Simulation summary

compound	symmetry	case	theory	remark	result
rhombohedral MoCo3Si4	#146	neutral Mo-on-Si antisite defect (next to 6 Co, 1 Mo and 6 Si), 32-atom host supercell	DFT (r2SCAN)	-	electronic density of states near the Fermi level (within about 0.4 eV) 0.680 states/eV per atom
monoclinic CuBiO3	#14	(001) slab, slab thickness = 16.7 Å	MACE-MPA-0 (machine-learned potential)	-	surface energy per unit area 0.29 J/m2
tetragonal Fe4CoPt3	#139	(100) slab, slab thickness = 3.8 Å	PBEsol+DMFT	-	largest long-lived d-shell local moment in the paramagnetic state 2.933 μ_B; max. d-shell μ_inst 3.041 μ_B
monoclinic K2Ti2O5	#12	N at the O position (next to 1 Ti), 1-in-20 replacement	WC	-	total spin magnetic moment of the cell 1 μ_B; maximum local spin moment 0.739 μ_B
LiNbO3-type ZnTiO3	-	Fe at the Ti position, 1-in-8 replacement	DFT (PBEsol)	doubtful: two programs disagree under PBEsol	energy of substitution 6.48 eV
ZrNi2Si	P63/mmc	-	MACE-MPA-0 (machine-learned potential)	without LO-TO splitting	highest Γ-point phonon frequency 349 cm^-1
La2Pd4Ge3As	P4mm	neutral La vacancy (next to 8 Ge and 8 Pd), 30-atom cell, from the pure elements	DFT (r2SCAN)	-	defect formation energy 4.76 eV
tetragonal EuCo2Si2	#139	-	hybrid DFT (HSE06)	-	atomic volume 15.6 Å^3/atom
hexagonal CaInGe	#194	neutral Ca-site vacancy (next to 6 Ge), 36-atom supercell, elemental reference states	hybrid DFT (HSE06)	doubtful: it includes the strain energy of another functional's geometry	defect formation energy 2.45 eV
orthorhombic Y2RhNi3Ga4	#21	Co at the Ni position (4-fold site), 1-in-9 replacement	DFT (LDA)	doubtful: it includes the strain energy of another functional's geometry	energy of substitution 0.33 eV
orthorhombic Na2PtSe2	#36	(100) slab, slab thickness = 3.7 Å	DFT (r2SCAN)	-	average nearest-neighbor distance ⟨dNN⟩ 2.548 angstrom; film thickness measured between the outermost atomic centers 2.284 angstrom; shortest interatomic contact 2.328 angstrom
monoclinic Sr3SeTe2	#12	S at the Se position, 1-in-5 replacement	DFT (r2SCAN)	-	energy of substitution 0.00 eV